DFT results

Formula  Symmetry  System  Method  Remark  Result
HfC  Fm-3m  dissolved Ga, rich limits set by the pure elements or spontaneous vacancies, ignoring other compounds  DFT-r2SCAN  not checked against measurements  activation energy for interstitial diffusion at equilibrium under Hf-rich conditions, referenced to the most stable site 6.19 eV; activation energy for interstitial diffusion at equilibrium under C-rich conditions, referenced to the most stable site 5.11 eV
cubic silicon  Fd-3m, cubic  Tl on Si's site at the Frank partial of interstitial type, Burgers vector 1/3⟨111⟩, line along ⟨110⟩, fault plane (111), core structure: 5/7 ring, with every atom fourfold, one defect per 15.4 Å of line  DFT-r2SCAN  this method missed its lab check  binding energy to the dislocation (positive = attractive) for a mid-gap Fermi level, charge state +1 at the core and -1 in the bulk 1.17 eV; E_b to the dislocation (q = +1, E_b > 0 attractive) 1.86 eV; E_b to the dislocation (q = 0, E_b > 0 attractive) 1.36 eV; E_b to the dislocation (q = -1, E_b > 0 attractive) 1.04 eV